Calculated properties

Ba2WS5 (I4mm) was studied in HSE06+SOC, where its thermoelectric power of the undoped crystal parallel to the a axis at 600 K equals 69 uV/K, its thermoelectric power of the undoped crystal parallel to the a axis at 900 K equals 27 uV/K, its Seebeck coefficient along c at zero doping and T = 600 K equals -191 uV/K and its Seebeck coefficient along c at zero doping and T = 900 K equals -182 uV/K. Within HSE06+SOC, silver fluoride (P63/mmc) is found to have an intrinsic thermopower at 900 K of -581 uV/K. NaBa4CuO4(CO3)2 (I-42m) was studied in r2SCAN+SOC, where its thermoelectric power of the undoped crystal parallel to the a axis at 900 K equals -277 uV/K and its Seebeck coefficient along c at zero doping and T = 900 K equals 1265 uV/K. Within r2SCAN+SOC, Ta2NiSe7 (C2/m) (remark: The undoped crystal's own electrons and holes change the coefficient by 10 μV/K or more up to 10²⁰ per cm³ at 300 K, up to 10²¹ at 600 K and up to 10²¹ at 900 K, and the second set's often at heavier doping and lower temperature too. Those values, of which some even have their sign reversed, hang on the overlap, and on giving electrons and holes the same relaxation time. r2SCAN can close a real gap. HSE06 gives these bands no gap) is found to have a S (undoped, highest-σ direction, 300 K) of -21 uV/K, a S (undoped, highest-σ direction, 600 K) of -22 uV/K, a S (undoped, highest-σ direction, 900 K) of -22 uV/K, a Seebeck coefficient α without doping (second most conductive axis, T = 300 K) of 25 uV/K, a Seebeck coefficient α without doping (second most conductive axis, T = 600 K) of 60 uV/K and a Seebeck coefficient α without doping (second most conductive axis, T = 900 K) of 86 uV/K. Within HSE06+SOC, Li2AgGe (R-3m) is found to have an intrinsic thermopower at room temperature of 3 uV/K, an intrinsic thermopower at 600 K of 6 uV/K and an intrinsic thermopower at 900 K of 9 uV/K. Within HSE06+SOC, TlCuHfSe3 (Cmcm) is found to have a thermoelectric power of the undoped crystal parallel to the a axis at 600 K of -103 uV/K, a thermoelectric power of the undoped crystal parallel to the a axis at 900 K of -122 uV/K, a thermopower S (undoped, b direction, 600 K) of -1027 uV/K, a thermopower S (undoped, b direction, 900 K) of -693 uV/K, a Seebeck coefficient along c at zero doping and T = 600 K of 839 uV/K and a Seebeck coefficient along c at zero doping and T = 900 K of 627 uV/K. LaPS (Pnma) was studied in HSE06+SOC, where its intrinsic thermopower at 600 K equals -487 uV/K and its intrinsic thermopower at 900 K equals -339 uV/K. Within r2SCAN+SOC, AgAlGeSe4 (I-4) is found to have a thermoelectric power of the undoped crystal parallel to the a axis at 900 K of -458 uV/K and a Seebeck coefficient along c at zero doping and T = 900 K of -701 uV/K. Within r2SCAN+SOC, Sc2GeTe4 (C2/m) (remark: The undoped crystal's own electrons and holes change the coefficient by 10 μV/K or more up to 10¹⁹ per cm³ at 600 K and up to 10²⁰ at 900 K, and the second set's often at heavier doping and lower temperature too. Those values, of which some even have their sign reversed, hang on the gap, and on giving electrons and holes the same relaxation time. r2SCAN usually makes a gap too narrow. HSE06 gives these bands a gap of 0.66 eV) is found to have an undoped Seebeck coefficient along the third-best conducting direction at room temperature of -285 uV/K, an undoped Seebeck coefficient along the third-best conducting direction at 600 K of -311 uV/K and an undoped Seebeck coefficient along the third-best conducting direction at 900 K of -269 uV/K. Within HSE06+SOC, CaAuScSe3 (P21/m) is found to have a S (undoped, highest-σ direction, 300 K) of 54 uV/K, a S (undoped, highest-σ direction, 600 K) of 68 uV/K, a S (undoped, highest-σ direction, 900 K) of 76 uV/K, a Seebeck coefficient α without doping (second most conductive axis, T = 300 K) of -192 uV/K, a Seebeck coefficient α without doping (second most conductive axis, T = 600 K) of -141 uV/K and a Seebeck coefficient α without doping (second most conductive axis, T = 900 K) of -126 uV/K. Within HSE06+SOC, Cu2Ga2TeSe3 (C2) is found to have an intrinsic thermopower at 900 K of -462 uV/K. iron tetraphosphide (C2221) was studied in r2SCAN+SOC (remark: The undoped crystal's own electrons and holes change the coefficient by 10 μV/K or more up to 10¹⁸ per cm³ at 900 K, and the second set's often at heavier doping and lower temperature too. Those values hang on the gap, and on giving electrons and holes the same relaxation time. r2SCAN usually makes a gap too narrow. HSE06 gives these bands a gap of 1.81 eV), where its thermoelectric power of the undoped crystal parallel to the a axis at 600 K equals 33 uV/K, its thermoelectric power of the undoped crystal parallel to the a axis at 900 K equals 18 uV/K, its thermopower S (undoped, b direction, 600 K) equals -37 uV/K, its thermopower S (undoped, b direction, 900 K) equals -60 uV/K, its Seebeck coefficient along c at zero doping and T = 600 K equals -408 uV/K and its Seebeck coefficient along c at zero doping and T = 900 K equals -310 uV/K.